We ran PBEsol on KBaOH (space group P4/nmm) (remark: doubtful) and found that its hole mass (harmonic mean over directions) is 8.338 m_e.
When tetragonal hafnium germanate (space group I4<sub>1</sub>/amd) is calculated with PBEsol, the hole mass (harmonic mean over directions) is 2.378 m_e, the shear modulus (Hill average) is 89.65 GPa, the Young's modulus (Hill average) is 235.8 GPa, the elastic constant C11 is 374.6 GPa, the elastic constant C12 is 80.58 GPa and the elastic constant C13 is 143.2 GPa.
When orthorhombic ordered Ta<sub>0.5</sub>Nb<sub>0.5</sub>VO<sub>5</sub> (space group Amm2) is calculated with PBEsol+U, the hole mass (harmonic mean over directions) is 1.744 m_e.
When rhombohedral KSc<sub>2</sub>FeO<sub>6</sub> (space group R-3) is calculated with PBEsol, the hole mass (harmonic mean over directions) is 5.059 m_e, the shear modulus (Hill average) is 52.77 GPa, the Young's modulus (Hill average) is 135.6 GPa, the elastic constant C11 is 204.2 GPa, the elastic constant C12 is 77.89 GPa and the elastic constant C13 is 43.47 GPa.
When orthorhombic YTaN<sub>2</sub>O (space group Pmc2<sub>1</sub>) is calculated with r2SCAN, the hole mass (harmonic mean over directions) is 0.717 m_e.
When cubic InZnF<sub>3</sub> (space group Pm-3m) is calculated with LDA, the hole mass (harmonic mean over directions) is 1.366 m_e.
When tetragonal ordered MgS<sub>0.25</sub>Se<sub>0.5</sub>Te<sub>0.25</sub> (space group P-4m2) is calculated with r2SCAN (remark: doubtful), the hole mass (harmonic mean over directions) is 0.702 m_e.
When rhombohedral Bi<sub>3</sub>InSe<sub>3</sub>Te<sub>3</sub> (space group R3m) is calculated with optPBE-vdW, the hole mass (harmonic mean over directions) is 0.508 m_e.
We ran PBEsol on orthorhombic ordered Cd<sub>0.25</sub>Mg<sub>0.75</sub>S<sub>0.75</sub>Se<sub>0.25</sub> (space group Pmm2) and found that its hole mass (harmonic mean over directions) is 0.554 m_e, its shear modulus (Hill average) is 17.05 GPa, its Young's modulus (Hill average) is 46.46 GPa, its Poisson's ratio (Hill average) is 0.362 and its longitudinal speed of sound in a polycrystal is 5.026 km/s.
When rhombohedral CsScSeTe (space group R3m) is calculated with r2SCAN (remark: doubtful), the hole mass (harmonic mean over directions) is 0.413 m_e.
When V4Co4SiGe3 (space group P-43m) is calculated with r2SCAN, the hole mass (harmonic mean over directions) is 1.335 m_e and the energy of mixing from VCoGe and VCoSi in the F-43m structure is 0.469 meV/atom.
When tetragonal Lu<sub>2</sub>NbPO<sub>8</sub> (space group P-42m) is calculated with LDA (remark: doubtful), the hole mass (harmonic mean over directions) is 2.373 m_e.
We ran MVS on Cs2Li2SeTe (space group P4mm) and found that its hole mass (harmonic mean over directions) is 0.916 m_e.
We ran rVV10 on InAlS3 (space group Cmc21) (remark: doubtful) and found that its hole mass (harmonic mean over directions) is 0.865 m_e.
When rhombohedral PbHg<sub>4</sub>S<sub>4</sub>Se (space group R3m) is calculated with r2SCAN (remark: doubtful: the gap is so narrow that the bands may be inverted), the hole mass (harmonic mean over directions) is 0.165 m_e.
We ran vdW-DF-C09 on CaMgSe2 (space group P4/mmm) and found that its hole mass (harmonic mean over directions) is 0.325 m_e and its energy relative to the R-3m structure is 35.87 meV/atom.
When monoclinic ordered RhAsSe<sub>0.5</sub>S<sub>0.5</sub> (space group P2<sub>1</sub>) is calculated with r2SCAN (remark: doubtful), the hole mass (harmonic mean over directions) is 0.392 m_e.
We ran r2SCAN on rhombohedral CsBa<sub>2</sub>TlI<sub>6</sub> (space group R3) and found that its hole mass (harmonic mean over directions) is 2.842 m_e.
We ran PBEsol on rhombohedral CsSnSb (space group R3m) (remark: doubtful: the gap is so narrow that the bands may be inverted) and found that its hole mass (harmonic mean over directions) is 0.184 m_e.
When monoclinic ordered Mg<sub>0.25</sub>Zn<sub>0.25</sub>Cd<sub>0.5</sub>S<sub>0.75</sub>Se<sub>0.25</sub> (space group Cm) is calculated with PBEsol, the hole mass (harmonic mean over directions) is 0.331 m_e, the shear modulus (Hill average) is 19.82 GPa, the Young's modulus (Hill average) is 53.65 GPa, the highest zone-centre vibration of the computed cell is 344.8 cm⁻¹, the energy of mixing from MgCd3S3Se and MgZn3S3Se in the Cm structure is 0.133 meV/atom and the Poisson's ratio (Hill average) is 0.353.
When monoclinic Na<sub>3</sub>Mg<sub>2</sub>BiO<sub>6</sub> (space group C2/m) is calculated with r2SCAN (remark: doubtful), the hole mass (harmonic mean over directions) is 2.994 m_e.
When orthorhombic CN<sub>2</sub>OS<sub>2</sub> (space group P2<sub>1</sub>2<sub>1</sub>2<sub>1</sub>) is calculated with PBEsol+D3 (remark: doubtful: it relaxed to a cell whose proportions differ from the given one's by over 8%), the hole mass (harmonic mean over directions) is 4.103 m_e.
We ran rMGGAC on trigonal KPbIrH<sub>6</sub> (space group P3m1) and found that its hole mass (harmonic mean over directions) is 1.824 m_e.
We ran PBEsol on orthorhombic ordered In<sub>0.2</sub>Ga<sub>0.2</sub>Al<sub>0.6</sub>Sb (space group Imm2) and found that its hole mass (harmonic mean over directions) is 0.115 m_e, its shear modulus (Hill average) is 27.28 GPa, its Young's modulus (Hill average) is 69.45 GPa, its Poisson's ratio (Hill average) is 0.273 and its Vickers hardness (empirical estimate) is 4.119 GPa.